crystal; space group; case; method; remark; result
a-SiO2 surface, OH coverage 4.1 nm⁻²; -; etch step (*O)2Si(OH)2 + HCl(g) → (*O)SiCl(OH)2 + *OH (HCl breaking the Si-O back bond), Si site with initial Si–O bond lengths of 1.60, 1.63, 1.64 and 1.64 Å, cell area 1.45 nm²; transition-state theory on ωB97M-V//r2SCAN+rVV10; "r2SCAN+rVV10 missed its lab check on barriers; one patch of a glass that a learned potential made; one site of one small amorphous model; the surface is metastable, as it has a lower form"; "lg(r/s⁻¹) per free surface site at 25 °C, starting from the gas at a pressure of 1 Torr -18.6; lg(r/s⁻¹) per free surface site at 250 °C, starting from the gas at a pressure of 1 Torr -9.6; lg(r/s⁻¹) per free surface site at 600 °C, starting from the gas at a pressure of 1 Torr -4.7; log10 of the rate coefficient in s⁻¹ for crossing the activation barrier from the adsorbed state, 25 °C -13.9; log10 of the rate coefficient in s⁻¹ for crossing the activation barrier from the adsorbed state, 250 °C -3.0; log10 of the rate coefficient in s⁻¹ for crossing the activation barrier from the adsorbed state, 600 °C 2.8"
aqueous reaction CH3C(O)OOH + SiF3(Si(SiH3)3) → CH3COOH + SiF3(OSi(SiH3)3); -; non-ionized species at 1 mol·L⁻¹ in pure water, solvent not modeled explicitly; ωB97M-V/C-PCM//B3LYP-D4; checked against only a few measurements; change in Gibbs energy on reaction at 25 °C -501.0 kJ mol⁻¹
amorphous Ga-Zn oxide (Ga:Zn = 1:1); -; "O atom (bonded to 3 Ga; 2.94 Å from the defect) at an O vacancy (charge 0; the missing O was bonded to 3 Ga; nearest metals Ga at 1.5 Å, Ga at 1.7 Å, Ga at 2.7 Å, Zn at 3.1 Å and Zn at 3.2 Å)"; r²SCAN; "not checked against measurements; a learned potential made the glass; with the core hole its sign may differ"; "initial-state O 1s core-level binding energy shift relative to the O average in the defect-free film -0.19 eV; initial-state oxygen 1s core-electron binding energy minus that of the same atom without the defect -0.31 eV"
trivanadium silicide; No. 223; random distribution of Si on the V sublattice, 8% of V sites, equivalent to 6.2 per 100 total lattice sites; GGA-PBEsol; -; density of states at the Fermi level 0.94 states/(eV atom)
a-InGaZnO4 at a low density of 4.75 g/cm³; -; "In atom (with a share of the trapped electrons; neighbours O at 2.12, 2.17, 2.20 and 2.57 Å; nearest metal Ga at 2.95 Å; 1.68 Å from the defect) at an O vacancy (charge 0; the missing O was bonded to 1 In, 1 Ga and 1 Zn; nearest metals In at 1.7 Å, Ga at 1.7 Å, Zn at 2.4 Å, Ga at 3.0 Å and Zn at 3.7 Å)"; LAK ΔSCF on r2SCAN geometries; "not checked against measurements; a learned potential made the glass"; XPS chemical shift ΔEb of the In 3d level relative to its mean in the defect-free film 0.00 eV
zinc telluride; No. 216; Ru_i; r2SCAN+rVV10; this charge state isn't settled; Bader charge on Ru for defect charge state q = +1 0.06 e
gas-phase ion-pair formation e⁻ + FeCpH → FeCp⁺ + H⁻ + e⁻; -; -; B2GP-PLYP-D3(BJ)//ωB97X-D3(BJ); not checked against measurements; Eth (thermochemical, 0 K) 9.21 eV
WF6 adsorbed on bare Ir(111); -; coverage 0.98 per nm², intact; r2SCAN+rVV10; -; "adsorption-induced deformation energy of the surface 0.00 eV; deformation energy of the adsorbate 0.01 eV; interaction energy of the strained adsorbate and surface in the distortion/interaction analysis -0.46 eV; change in nonlocal dispersion energy on adsorption -0.34 eV"
gas-phase reaction MoO2Cl2 + H2O → MoO2Cl(OH) + HCl; -; -; ωB97M-V//PBE0-D3(BJ); "not checked against measurements; the barrier from the reactants' complex may be much higher"; "ΔH‡ (298 K), one step, relative to separated reactants 48.6 kJ mol⁻¹; single-step activation free energy from separated reactants at 298 K and 1 bar 91 kJ mol⁻¹; single-step activation free energy from separated reactants at 500 K and 1 bar 120 kJ mol⁻¹; single-step activation free energy from separated reactants at 700 K and 1 bar 149 kJ mol⁻¹"
gas-phase reaction Cu(acac)2 + HF → CuF(acac) + Hacac; -; acac: acetylacetonato; transition-state theory on ωB97M(2)//PBE0-D3(BJ); "not checked against measurements; the saddle lies below the separated products; the barrier from the reactants' complex may be much higher"; "base-10 logarithm of the per-molecule reaction rate in s⁻¹ at 200 °C and p(co-reactant) = 100 Pa 0.7; base-10 logarithm of the per-molecule reaction rate in s⁻¹ at 300 °C and p(co-reactant) = 100 Pa 1.1; base-10 logarithm of the per-molecule reaction rate in s⁻¹ at 400 °C and p(co-reactant) = 100 Pa 1.4"
Br2 adsorption complex on clean Rh(111); -; coverage 1.01 per nm², reacted: split into 2 × Br (on Rh), 1 Br-Br bond opened; vdW-DF2; the same calculation in r2SCAN+rVV10 missed its lab check; reactive chemisorption energy, gas-phase reference (negative = exothermic) -3.48 eV
atomic N adsorbed on bare rutile TiO2(110); -; coverage 0.87 per nm², reacted: NO (with O from the surface, on Ti); r2SCAN+rVV10; "not checked against measurements; depends on the slab's thickness; other products may be lower"; reactive chemisorption energy, gas-phase reference (negative = exothermic) -1.34 eV